Simulation summary

dissociative electron capture by CH2OH in the gas phase giving CH2 + OH⁻, parent molecule: hydroxymethyl radical by ωB97M-V//ωB97X-D3(BJ) (remark: not checked against measurements) -> thermochemical threshold at 0 K 2.86 eV
amorphous Ga-Zn oxide (Ga:Zn = 2:1), Zn atom (neighbours O at 1.87, 1.91, 2.08 and 2.10 Å; nearest metal Ga at 2.68 Å; 2.24 Å from the defect) at interstitial H (charge +1; as a hydroxyl; nearest metals Zn at 2.2 Å, Zn at 2.4 Å, Zn at 2.5 Å, Ga at 2.7 Å and Zn at 2.9 Å) by r²SCAN (remark: such values missed their lab check; a learned potential made the glass) -> zinc-67 quadrupolar coupling C_Q -35.2 MHz, EFG tensor asymmetry 0.59
Cu (space group Fm-3m), As on Cu's site at the intrinsic stacking fault on (111) by r²SCAN -> net atomic charge of As from Bader analysis, site nearest the fault plane -0.38 e, nearest-neighbor distance of As on the site nearest the fault plane 2.561 angstrom, Bader charge of As far from the fault -0.38 e, distance between As and its closest neighboring atom, far from the fault 2.56 angstrom, ΔV_rel at a site remote from the fault plane 5.1 Å^3
amorphous Si3N4 with 4.3 × 10¹⁴ F/cm² and 4.3 × 10¹⁴ NH/cm², reaction N-H* + SiMe3(NMe2) → N-SiMe3* + HNMe2 (SiMe3(NMe2) = (dimethylamino)trimethylsilane), simulation cell cross-section 1.16 nm² by optB88-vdW//r2SCAN+rVV10 (remark: not checked against measurements; its edge-sharing tetrahedra may be unusually reactive; one patch of a glass that a learned potential made; the slab has a lower form) -> reaction energy from the separated reactants to the adsorbed products -1.12 eV, ΔE_rxn (separated reactants → separated products) -0.57 eV, product desorption energy 0.55 eV
gas-phase dissociative ionization e⁻ + SiH2(OEt) → SiH(OEt)⁺ + H + 2 e⁻ by PBE0-D3(BJ)//ωB97X-D3(BJ) (remark: not checked against measurements) -> thermochemical threshold at 0 K 10.54 eV
perovskite SrTiO3 with 1 Sr replaced by La and 1 Ti by Al in a supercell of 4 formula units, minimum-energy configuration among those tried, (001) film, biaxial strain ε_∥ = +1%, SG P1, a_pc ≤ b_pc by r2SCAN+rVV10 (remark: not checked against measurements; for one orientation of the dopants; the cell is polar, so this may be a frozen ferroelectric's response; omits the quantum motion that keeps real SrTiO3 non-polar; includes local shifts around the defects) -> P_ion (formal charges) 4.2 μC cm⁻²
Si-doped rocksalt AlN with Si on 18.8% of cation sites and charge-compensating cation vacancies on 6.25%, 0 GPa, Al36Si9N48 quasirandom supercell, single configuration by HSE06 on r2SCAN+rVV10 geometries (remark: not checked against measurements) -> VBM position with the wurtzite VBM as zero, anion-aligned -0.22 eV, CBM offset from the wurtzite phase with alignment at the anions 0.26 eV
amorphous gallium-zinc oxide (1:5 Ga:Zn), O atom (bonded to 1 Ga and 3 Zn; 3.29 Å from the defect) at interstitial H (charge -1; as a hydroxyl; nearest metals Zn at 2.4 Å, Zn at 2.4 Å, Zn at 2.4 Å, Ga at 2.9 Å and Zn at 2.9 Å) by r²SCAN (remark: not checked against measurements; a learned potential made the glass; metals trap two of the electrons, and in HSE06 such forms are almost never as stable as charge +1; without the cell's charged background, about 0.2 eV higher per unit of positive charge; with the core hole its sign may differ) -> initial-state contribution to the O 1s binding energy shift from the average over O atoms in the defect-free film 0.29 eV, initial-state oxygen 1s core-electron binding energy minus that of the same atom without the defect 0.05 eV
Ge (germanium), vacancy-F pair (V_{Ge}–F_{i}), overall spin moment 0 μB when the defect charge is +1, 1 μB when it is 0 by DD-r2SCAN (remark: the carrier changes its orbital on the way; such barriers missed their lab check, and real ones can be far lower) -> Marcus activation energy for electron capture by the defect in charge state +1 0.72 eV, classical barrier for hole capture at charge state 0 (configuration-coordinate diagram) 0.04 eV, hole capture barrier from Marcus theory (initial charge state 0) 0.03 eV
amorphous InGaZnO_x (In/Ga/Zn molar ratio 2/3/1), O vacancy holding one H (charge 0; as H on metal; the missing O was bonded to 1 In and 2 Ga; nearest metals Ga at 1.8 Å, Ga at 1.9 Å, In at 2.2 Å, Ga at 3.5 Å and Ga at 3.8 Å) by r²SCAN (remark: not checked against measurements; a learned potential made the glass; this form is never the stable one in HSE06) -> RMS field spread σ_B of the whole In, Ga and H EPR hyperfine pattern about its center of gravity 66.3 mT, root-mean-square width of the entire electron spin resonance spectrum arising from indium, gallium and hydrogen hyperfine interactions (neglecting the nucleus that broadens it most) 28.8 mT, spin-density participation ratio normalised to a cell of about 170 atoms 0.047
a-InGaZnO4, Ga atom (neighbours O at 1.79, 1.83, 1.83 and 1.89 Å; nearest metal Ga at 3.08 Å; 3.79 Å from the defect) at interstitial H (charge +1; as a hydroxyl; nearest metals Ga at 2.4 Å, Zn at 2.5 Å, In at 2.7 Å, Ga at 2.8 Å and In at 3.1 Å) by HSE06 ΔSCF on r2SCAN geometries (remark: not checked against measurements; a learned potential made the glass; without the cell's charged background, about 0.2 eV higher per unit of positive charge) -> Ga 2p XPS binding energy shift vs. the mean over Ga atoms in the defect-free film 0.27 eV
reaction Mo(PhMe)* → Mo(cyclo[C(CH2)CHCHCHCHCH])* + H* on Mo(110) by optB88-vdW//rev-vdW-DF2 (remark: this method puts whole depositions too far uphill) -> reaction energy for separately adsorbed reactants and products -0.65 eV
amorphous CaMgSi2O6, reaction Ca-O + H2O → Ca-OH + H-O of one molecule with one Ca-O bond, at one 2.24 Å bond picked for a low transition state, with the attacked Ca bonded to 5 O, and the leaving O to 1 Si, 1 Mg and 1 Ca at angles of 99° and 107° to the bond by r2SCAN+rVV10 (remark: this method missed its lab check on reaction energies; a learned potential made the glass; other bonds change too; the search is unsure in glasses with a metal; the attacked bond doesn't fully break) -> reaction energy relative to the gas-phase molecule and the pristine glass (negative = exothermic) -1.01 eV
the gas-phase ion-pair formation e⁻ + GaHEt → GaH⁻ + C2H5⁺ + e⁻ by PBE0-D3(BJ)//ωB97X-D3(BJ) (remark: not checked against measurements) -> thermochemical threshold at 0 K 9.26 eV
a free-standing (-111) film of 5 cation layers cut from monoclinic (P21/c) Hf0.5Zr0.5O2, Hf and Zr in alternate planes, with 1 × (O replaced by 2 F) on each face per 44 Å² cell by one-shot HSE06 on r2SCAN+rVV10 orbitals and geometries (remark: not checked against measurements) -> surface energy (mean of both faces, relative to the crystal and free HF and H2O at 0 K) 0.28 J m⁻², energy with respect to the bulk monoclinic (P21/c) phase and isolated HF and H2O molecules at 0 K 78.2 meV per cation, reaction energy relative to the bare film per O replaced by 2 F, consuming HF and releasing H2O (negative if favorable) -2.187 eV, ionization energy shift with respect to the bare film (referenced to the bulk band edge, average of both faces) 0.16 eV
tetragonal Pt2CdZn (space group P4/mmm), Fuchs–Sondheimer p = 0, no grain-boundary scattering, averaged over orientations by r2SCAN + a Boltzmann size-effect model (remark: not checked against measurements; its bulk resistivity comes from a calculation that missed its lab check) -> resistivity at 295 K for a film thickness of 5 nm 13.2 μΩ-cm, resistivity at 295 K for a film thickness of 10 nm 8.78 μΩ-cm, resistivity at 295 K for a film thickness of 20 nm 6.28 μΩ-cm, resistivity at 295 K for a film thickness of 50 nm 4.59 μΩ-cm
P-doped silica glass (PSG, atomic P/Si = 1/8, Si32P4O74 supercell), reaction P=O + H2O → P(OH)-OH of one molecule with one P=O bond, at one 1.45 Å bond picked as typical, with the attacked P bonded to O at 1.45, O at 1.55, O at 1.55 and O at 1.59 Å, and the double bond's O to 1 P, with the molecule beside it, before it reacts by r2SCAN+rVV10 (remark: the glass is a bond-switching model) -> atoms-in-molecules (AIM) charge on the P undergoing attack 3.79 e, Bader charge of the double-bond O -1.48 e, Bader charge on the O atom of the molecule -1.27 e, Bader effective charge of the H atom that undergoes transfer 0.64 e
Zr-site Ir in amorphous Zr41Si11N48, avg. over sites by r²SCAN (remark: a learned potential made the glass) -> atoms-in-molecules (AIM) charge on Ir 0.12 e, volume enclosed by the zero-flux surfaces around Ir 20.1 Å^3, Ir magmom 0.0 μ_B, nearest-neighbor distance of Ir 2.08 angstrom
third transition state in the aqueous cleavage of the Si-H bond of Si(OH)3-H by F⁻, 3 further explicit waters, etchant at 1 mol/L, associative path; at this point: H transfer by ωB97M-V/SMD//B3LYP-D4 -> IAO-derived charge of the silicon center 1.96 e, IAO charge on the leaving H -0.45 e
CHCO adsorbed on Rh(111) precovered with 6.0 O per nm², 1.01 nm² cell by optB88-vdW//rev-vdW-DF2 (remark: the same calculation in rev-vdW-DF2 missed its lab check on clean surfaces) -> formation energy taking CH4(g), H2O(g) and H2(g) as reference states 2.96 eV, adsorption energy relative to that on the clean surface (positive = destabilized) 0.55 eV
amorphous HfO2 surface with an OH density of 6.7 nm⁻², reaction O-H* + HfCp2Cl2 → O-Hf(C5H5)2Cl* + HCl (HfCp2Cl2 = dichlorobis(cyclopentadienyl)hafnium) at a full inhibitor layer of bis(dimethylamino)dimethylsilane (bound by SiMe2(NMe2)2 + H* → SiC4H12N* + C2H7N; 1.7 per nm²), simulation cell cross-section 1.19 nm² by HSE06-D3(BJ)//r2SCAN+rVV10 (remark: not checked against measurements; one patch of a glass that a learned potential made) -> ΔE_rxn (separated reactants → separated products) 1.06 eV
the reaction AlH2F* → AlH2* + F* on Al-terminated Al3Ti(110) by harmonic transition-state theory on rev-vdW-DF2 (remark: this method missed its lab check on barriers) -> base-10 logarithm of the forward reaction rate constant in s⁻¹ at 200 °C 7.2, base-10 logarithm of the forward reaction rate constant in s⁻¹ at 300 °C 8.3, base-10 logarithm of the forward reaction rate constant in s⁻¹ at 400 °C 9.0, log10 of the reverse rate constant in s⁻¹ at 300 °C, per site at unit coverages 11.5, log10 of the fraction of gas-phase collisions with the surface that lead to reaction at 300 °C 0.0
AlAs (aluminum arsenide), Ti on the Al site (Ti_{Al}), q = +1, without phonon-carrier scattering by HSE06 (partly with r2SCAN force constants) + T-matrix and Boltzmann transport (remark: the same calculation in r2SCAN missed its lab check on dopants that give free carriers; the defect's scattering is probably a little low) -> defect concentration for a 10% reduction in lattice thermal conductivity at room temperature 5.5e+18 per cm³, defect concentration for a 50% reduction in lattice thermal conductivity at room temperature 7.2e+19 per cm³
theta-alumina, Al monovacancy (V_{Al}), charge -1, spin 1, on the Al site with 4 O at a mean 1.77 Å, about C2h symmetry, nucleus: Al with 4 O at 1.74 to 1.81 Å, 3.36 Å from the atom with the most spin, mean of 4 alike by HSE (remark: the isotropic part lacks core polarization) -> principal ²⁷Al hyperfine coupling of smallest magnitude 0.14 MHz, ²⁷Al principal hyperfine constant A_ii (middle in magnitude) -0.41 MHz, largest-magnitude principal value of the ²⁷Al hyperfine tensor -0.58 MHz